DFT results

compound, space group, system, method, remark, result, experiment
CuGeAsS, P3m1, -, r2SCAN+rVV10, -, computed band gap 0.00 eV, -
SrMn(SeO3)2, P21/c, -, r2SCAN+U, -, largest local moment 4.18 Bohr magnetons; saturation magnetization 0.00 T; energy gain of the FM state over the most stable alternative spin configuration -5 meV per magnetic atom, -
CInNb₂ MAX phase, -, -, G0W0 from r2SCAN, -, excited-electron lifetime at 2 eV from one-shot GW 6.4 fs; electron IMFP at 2 eV (G0W0) 2.2 nm; electron IMFP at 5 eV (G0W0) 0.8 nm; G0W0 quasiparticle lifetime of holes 2 eV below the Fermi level 8.6 fs; inelastic scattering length of holes at 2 eV in the G0W0 approximation 2.9 nm, -
Fe₇Ge₅O₁₈, "P1, no. 1", -, r2SCAN+U+rVV10, the magnetic order is undecided, net magnetic moment μ 0.13 μB/atom, -
CrO₄V-III, -, -, HSE06 hybrid DFT, -, enthalpy of formation -2.39 eV/atom, -
Cd₂MgTe₄Zn, "I4̄, no. 82", -, r2SCAN meta-GGA, -, density 5.17 g cm⁻³; ΔE vs. competing phases 8 meV/atom; crystal binding energy relative to isolated atoms 2.48 eV/atom, -
ordered Zr₀.₇₅Ti₀.₂₅O₂, "Fmm2, no. 42", without spin polarization, HSE06 hybrid DFT, -, computed band gap 5.19 eV, -
B2 TiZn, -, -, r2SCAN meta-GGA, -, modulus of rigidity (G) 60 GPa; Young's modulus 155 GPa, -
ZrRhCu, Cmcm, -, r2SCAN meta-GGA, -, "principal plasma energy ratio ħω_p,mid/ħω_p,max 0.98; solar-weighted absorptance of a planar surface 41 %; visible light transmission (VLT) at 10 nm film thickness 23 %; localized surface plasmon resonance quality factor −ε_1/ε_2 at 633 nm 0.05; R at 633 nm 55 %; difference in %R between polarizations (λ = 633 nm) 10 points", -
Lu₃S₄, "Cmmm, no. 65", -, r2SCAN meta-GGA, -, average volume per atom 22.1 Å^3/atom, -
Hf₄N₆Sr, "Cmcm, no. 63", -, r2SCAN+rVV10, -, enthalpy of formation -1.90 eV/atom, -
AsBr₂Y₂ (0001) surface, "R3̄m, no. 166", -, r2SCAN meta-GGA, -, vacuum work function 3.81 eV, -
BaLa₂O₅Pd, "P4/mbm, no. 127", -, BSE on r2SCAN, -, oxygen K-edge XANES linear dichroic signal 1.03 Mb; energy of the first O K-edge peak below the conduction band minimum (BSE) 1.8 eV, -
AsMgPd₃, "Pnma, no. 62", -, "r2SCAN+rVV10, with independent particles", -, optical constant k of the film at 193 nm 1.53; n_film(193 nm) 1.34; thickness needed to block 193 nm light to OD 3 72 nm, -
Li10BaMg2, Fmmm, -, r2SCAN meta-GGA, -, density 1.29 g cm⁻³; ΔE vs. competing phases 26 meV/atom; crystal binding energy relative to isolated atoms 1.63 eV/atom; D(E_F) 0.53 per eV per atom, -
ilmenite-type BiNaO₃, -, -, HSE06 hybrid DFT, -, computed band gap 2.69 eV, band gap 2.6 eV
hexagonal Sb2Te, P-3m1, -, r2SCAN+rVV10, -, modulus of rigidity (G) 23 GPa; Young's modulus 58 GPa, -
AgFSSr, "P4/nmm, no. 129", -, HSE06 hybrid DFT, -, enthalpy of formation -2.17 eV/atom, -
CaMg4Ag2, P42/mnm, -, "r2SCAN, with independent particles", -, optical constant k of the film at 193 nm 1.34; n_film(193 nm) 0.53; thickness needed to block 193 nm light to OD 3 88 nm, -
Ag₄Mg₅Pd₆Si₁₆ (331) surface, "F4̄3m, no. 216", -, r2SCAN meta-GGA, -, γ_surf 0.90 J m⁻², -
OZn₂Zr₄, "C2/m, no. 12", -, anisotropic Eliashberg theory in r2SCAN, -, anisotropic Migdal–Eliashberg critical temperature T_c calculated with r²SCAN 6.8 K, -
S₂Sb₃Te, "P3̄m1, no. 164", -, r2SCAN+rVV10, -, modulus of rigidity (G) 20 GPa; Young's modulus 51 GPa, -
As₂CsTe₄, "P1̄, no. 2", -, "r2SCAN+rVV10 with independent particles and HSE06's gap, at long wavelengths", -, static birefringence Δn (IPA) 0.825; index of refraction n(λ → ∞) at the independent-particle level 3.46, -
W3B2, P4/mbm, (100) surface, r2SCAN meta-GGA, -, vacuum work function 4.71 eV, -